1. NTi in Fm-3m, cubic, (100) cleavage through a layer of substitutional C on N sites, C at 2.79 atoms per nm² = 1 per 4 primitive cells of the plane, no net charge, fracture between atomic planes spaced 2.12 Å, Ti+N-terminated on both sides: DFT (r2SCAN) (remark: not checked against measurements) change in relaxed work of separation per C atom (bulk-to-surface segregation energy, negative if embrittling) 0.17 eV, relative change in relaxed W_sep vs. the pure crystal 2.6 %, relaxed cleavage energy (sum over both faces) 3.03 J/m^2